Calculated properties

r²SCAN run on Ag1 Ca2 Si1 [P2_1/m] finished: plasma frequency = 2.46 eV, Fermi velocity vF (rms) = 3.15 ×10⁵ m/s, λ × ρ0 = 28.0 ×10⁻¹⁶ Ω m², ħω_p,min = 1.74 eV, maximum plasma energy ħω_p = 3.12 eV, product of bulk resistivity and mean free path (ρ0λ) along the optimal axis = 18.7 ×10⁻¹⁶ Ω m²
r²SCAN run on Au1 Sc3 [Pnma] finished: reflectance at 450 nm = 46 %, reflectance at 550 nm = 48 %, reflectance at 633 nm = 54 %, reflectance at 650 nm = 56 %
r²SCAN shifted to the HSE06 gap run on Mn3 S12 Sb4 Sm2 [P-1] finished: principal index of refraction at λ = 589 nm with vibration direction 16° from c = 3.35, 589 nm refractive index along an indicatrix axis inclined at 49° to a = 3.53, RI at 589 nm (vibration direction 41° from b) = 3.75
r²SCAN+rVV10 run on CrSAt [Pmmn] finished: E_f = -0.75 eV atom⁻¹
r²SCAN shifted to the HSE06 gap run on F1 O3 Ta1 Zn1 [P-1] finished: RI at 589 nm (vibration direction 36° from b) = 1.83, 589 nm refractive index along an indicatrix axis inclined at 37° to a = 1.88, principal index of refraction at λ = 589 nm with vibration direction 12° from c = 1.99
r²SCAN+rVV10 shifted to the HSE06 gap run on Cs1 O4 Os1 Rb1 [I-4] finished: photon energy hν at the 1 per micron onset of direct absorption = 3.06 eV, theoretical absorption threshold measured from the band-gap energy = 0.18 eV, photon energy hν at the 10 per micron onset of direct absorption = 3.21 eV, α at 589 nm (direct transitions only) = 0.00 per μm, η_max of an ideal 0.5 μm thick solar cell (direct transitions only) = 2.9 %
r²SCAN run on Ta4Nb4Pt [I4/mmm] finished: reflectance at 450 nm = 56 %, reflectance at 550 nm = 61 %, reflectance at 633 nm = 64 %, reflectance at 650 nm = 64 %
r²SCAN run on Bi1 In9 Mg2 [P4/mmm] finished: theoretical band-gap energy = 0.00 eV
r²SCAN shifted to the HSE06 gap run on O6 Pm1 Pu1 Rb2 [Fm-3m] finished: photon energy hν at the 10 per micron onset of direct absorption = 3.25 eV, α at 589 nm (direct transitions only) = 0.00 per μm, η_max of an ideal 0.5 μm thick solar cell (direct transitions only) = 2.6 %
r²SCAN+rVV10 run on Cl6 Cs1 Ge1 Y1 [P312] finished: Cl 3p orbital occupancy per atom = 5.5, Cl 3p-band center vs. VBM (occupied states) = -2.23 eV
r²SCAN run on YNi4P3 [P4/mmm] finished: Y 4d orbital occupancy per atom = 2.4, Ni 3d orbital occupancy per atom = 8.9, occupied Ni 3d band center relative to the Fermi level = -2.41 eV, P 3p orbital occupancy per atom = 3.8, occupied P 3p band center relative to the Fermi level = -5.39 eV
r²SCAN run on Ni1 Rh1 V6 [Pm-3] finished: modulus of elasticity in shear = 105 GPa, Young modulus = 273 GPa, Poisson's ratio (μ) = 0.30, D_calc = 7.50 g cm⁻³, bulk modulus −V(∂P/∂V) = 224 GPa, universal anisotropy = 0.24